Simulation summary

* amorphous HfO₂ with 6.7 OH/nm², reaction O-H* + Mo(PhEt)2 → O-Mo(PhEt)(PhEt·H)* (Mo(PhEt)2 = bis(ethylbenzene)molybdenum), 1.19 nm² cell, gas at 10 Pa: transition-state theory on optB88-vdW//r2SCAN+rVV10 (remark: r2SCAN+rVV10 missed its lab check on sticking probabilities; a lower path may exist; crowded by its periodic images; one patch of a glass that a learned potential made) Arrhenius activation energy of the reaction from the adsorbed state at 250 °C 1.38 eV, log10 of the rate constant from the adsorbed state in s⁻¹ at 250 °C -1.4, log10 of the backward rate constant (s⁻¹) at 250 °C 3.6, lg(rf / s⁻¹) per site, reverse reaction excluded, T = 250 °C -1.8
* clean (100) surface of TiN, reaction Ru(tmm)(CO)3 → Ru(tmm)(CO)2* + CO* (Ru(tmm)(CO)3 = tricarbonyl(trimethylenemethane)ruthenium) at a full inhibitor layer of butylsilane (bound by SiH3(nBu) → SiC4H11* + ½ H2; 5.6 per nm²), 1.78 nm² cell, gas at 10 Pa: transition-state theory on r2SCAN+rVV10 (remark: not checked against measurements; from a constrained structure, not a true saddle; its electronic state is in doubt; with estimated vibrations) Arrhenius activation energy of the reaction from the adsorbed state at 250 °C 5.47 eV, log10 of the forward prefactor in s⁻¹ at 250 °C, with the adsorbed state as the initial state 11.3, log10 of the rate constant from the adsorbed state in s⁻¹ at 250 °C -41.4
* low-cristobalite SiO₂(101) carrying 4.9 surface-bound OCH₃ species per nm², reaction C-H* + RuO4 → C-(RuO4·H)*, 1.63 nm² cell, gas at 10 Pa: transition-state theory on r2SCAN+rVV10 (remark: this method missed its lab check on sticking probabilities) Arrhenius activation energy of the reaction from the adsorbed state at 250 °C 0.81 eV, log10 of the forward prefactor in s⁻¹ at 250 °C, with the adsorbed state as the initial state 11.0, log10 of the rate constant from the adsorbed state in s⁻¹ at 250 °C 3.2, log10 of the backward rate constant (s⁻¹) at 250 °C -6.1, base-10 logarithm of the reactive sticking coefficient, 250 °C -8.4
* bare (0001) face of ruthenium, reaction HfCp2Me2 → C12H15Hf* + H* (by C-H scission; HfCp2Me2 = bis(cyclopentadienyl)dimethylhafnium) at a full inhibitor layer of 3-hexyne (bound by hexyne → C6H9* + ½ H2; 3.2 per nm²), less one molecule per cell,, 1.57 nm² cell: optB88-vdW//r2SCAN+rVV10 (remark: not checked against measurements) saddle-point energy relative to the isolated reactants 1.26 eV, activation energy from the adsorbed state 1.99 eV, transition-state destabilization by the inhibitor (positive if raised), inhibited minus uninhibited surface at their respective best sites 2.23 eV, ΔE, separated reactants → adsorbed products 0.80 eV
* bare (110) face of tungsten, reaction TaCl5 → TaCl4* + Cl* at a full inhibitor layer of butanethiol (bound by BuSH → C4H9S* + ½ H2; 6.1 per nm²), less one molecule per cell,, 1.48 nm² cell: optB88-vdW//r2SCAN+rVV10 (remark: not checked against measurements; the inhibitors move aside, over an unknown barrier; the reference layer relaxed to a lower form; the top may be a constrained point on the way into the layer) saddle-point energy relative to the isolated reactants 0.63 eV, transition-state destabilization by the inhibitor (positive if raised), inhibited minus uninhibited surface at their respective best sites 4.46 eV